Calculated properties

With rev-vdW-DF2, we obtain for IrO2 on Ir(100) (remark: this method missed its lab check) an Ead (negative = bound) of -4.99 eV and an E_form (ref. Ir(s), H2O(g), H2(g)) of 1.30 eV.
With r²SCAN+rVV10, we obtain for atomic S adsorbed on bare monoclinic HfO2(-111) (coverage 0.76 per nm²) (remark: not checked against measurements) an energy of adsorption, negative when adsorption is favorable of -2.68 eV.
Calculations on HMe-amd adsorbed on Al-terminated Ni2Al3(10-11) (HMe-amd: N,N'-dimethylacetamidine) with optB88-vdW//rev-vdW-DF2 (remark: the same calculation in rev-vdW-DF2 missed its lab check) yield an Ead (negative = bound) of -2.69 eV and an E_form (ref. CH4(g), NH3(g), H2(g)) of 1.80 eV.
Calculations on CH3 on Si-terminated NbSi2(10-12) with 15.6 preadsorbed Si atoms per nm² (1.53 nm² of surface per periodic cell) with r²SCAN+rVV10//rev-vdW-DF2 (remark: the same calculation in rev-vdW-DF2 missed its lab check on clean surfaces; the surface itself rearranges; the layer rearranges into a lower form than its reference; an adsorbed state may be short-lived; the layer has a lower arrangement that the search missed; the layer is metastable) yield an Ead (negative = bound) of -2.90 eV and an adsorption energy difference from the bare surface (positive if weaker) of -0.38 eV.